crystal, system, method, remark, result
Cl substituting for Si at the coincidence interface of tetragonal MoSi2(110) with β-Si3N4(0001), "Si-site substitutional solute 1.0 Å off the interface plane, 1 solute per 0.53 nm², 3:1 surface-cell ratio, 29.9° in-plane rotation, Si₃N₄ under 3.1% and 2.8% strain", r2SCAN, "not checked against measurements; an idealized interface, with no sites tried inside the Si3N4", "solute segregation energy, referenced to a substitutional site in bulk MoSi₂ (negative values favour segregation) -2.53 eV"
Mo substituting for Si at the (114)[1-10] symmetric tilt grain boundary in C11b MoSi2, "substituting for Si 1.6 Å from the boundary plane, one antisite atom per 0.81 nm²", r2SCAN, not checked against measurements, "solute segregation energy, referenced to a substitutional site in bulk MoSi₂ (negative values favour segregation) -1.61 eV"
Si-for-Mo substitution at the CSL interface of tetragonal MoSi₂(110) and TiN(111) (Ti-terminated), "substituting on the most open Mo site, one antisite atom per 0.71 nm², matched at 4:9 surface cells, rotated by 0.1°, TiN strained by 0.9% and 0.6%", r2SCAN, "not checked against measurements; an idealized interface, with no sites tried inside the TiN", "solute segregation energy, referenced to a substitutional site in bulk MoSi₂ (negative values favour segregation) -4.19 eV"
S substituting for Si at the coincidence interface of tetragonal MoSi2(110) with Ta-terminated WC-type TaN(0001), "substituting on the most compressed Si site, one solute atom per 0.71 nm², matched at 4:9 surface cells, rotated by 0.1°, TaN strained by 2.8% and 2.5%", r2SCAN, "not checked against measurements; an idealized interface, with no sites tried inside the TaN", "solute segregation energy, referenced to a substitutional site in bulk MoSi₂ (negative values favour segregation) -0.19 eV"
S substituting for Si at the coincidence interface of tetragonal MoSi2(110) with Si-terminated 3C-SiC(111), "solute on the most open Si site, one per 0.71 nm², 4:9 cell match, 0.1° rotation, SiC strain -2% and -2.3%", r2SCAN, "not checked against measurements; an idealized interface, with no sites tried inside the SiC", "solute segregation energy, referenced to a substitutional site in bulk MoSi₂ (negative values favour segregation) -1.34 eV"
S substituting for Si at the coincidence interface of tetragonal MoSi2(110) with Ti(0001), "interfacial solute density of one atom per 0.71 nm², 4:9 surface cells in coincidence at 0.1°, titanium layer strained by 2.8% and 2.5%", PBEsol, "not checked against measurements; an idealized interface, with no sites tried inside the Ti; a lower structure may exist; a lower, rearranged form isn't counted", impurity segregation energy at the most favourable site with respect to a substitutional lattice site in bulk MoSi₂ (negative = exothermic) -1.68 eV
Mo substituting for Si at the coincidence interface of tetragonal MoSi2(110) with Ru(0001), "substituting on the most open Si site, one antisite atom per 1.24 nm², matched at 7:19 surface cells, rotated by 4.2°, Ru strained by 1.6% and 1.3%", r2SCAN, "not checked against measurements; an idealized interface, with no sites tried inside the Ru", "solute segregation energy, referenced to a substitutional site in bulk MoSi₂ (negative values favour segregation) -2.69 eV"
Si substituting for Mo at the coincidence interface of tetragonal MoSi2(110) with bcc Ta(110), "substituting on the most open Mo site, one antisite atom per 1.06 nm², matched at 3:7 surface cells, rotated by 24.7°, Ta strained by 1.4% and -3.1%", r2SCAN, "not checked against measurements; an idealized interface, with no sites tried inside the Ta", "solute segregation energy, referenced to a substitutional site in bulk MoSi₂ (negative values favour segregation) -3.25 eV"
S substituting for Si at the metastable form of the coincidence interface of tetragonal MoSi2(110) with O-terminated α-quartz SiO2(0001), "Si-site substitutional solute 0.2 Å off the interface plane, 1 solute per 1.59 nm², 9:7 surface-cell ratio, 19° in-plane rotation, SiO₂ under 4.4% and 4% strain", r2SCAN, "not checked against measurements; an idealized interface, with no sites tried inside the SiO2; the partner has distorted; the clean interface may be only metastable; the host has moments that may be an artifact; the solute relaxes over 1 Å off that site", "solute segregation energy, referenced to a substitutional site in bulk MoSi₂ (negative values favour segregation) -2.33 eV"
Cl substituting for Mo at the coincidence interface of tetragonal MoSi2(110) with N-terminated wurtzite AlN(000-1), "solute on the most open Mo site, one per 0.71 nm², 4:9 cell match, 0.1° rotation, AlN strain -2.8% and -3.1%", r2SCAN, "not checked against measurements; an idealized interface, with no sites tried inside the AlN; the solute relaxes over 1 Å off that site", "solute segregation energy, referenced to a substitutional site in bulk MoSi₂ (negative values favour segregation) -3.14 eV"